Computed values

When LaPS (Pnma) (start: r²SCAN) is calculated with GW (G0W0@r2SCAN), the theoretical energy band gap is 0.90 eV.

We ran PBEsol+DMFT at 600 K with no U on the anions on MnV$_2$O$_4$ (I4$_1$/a) (double counting: following, kelvin: 600) and found that its magnetic-ion character at the poorer band edge in DMFT, set to 0 if gapless or if a wide band determines the gap is 0.0 %.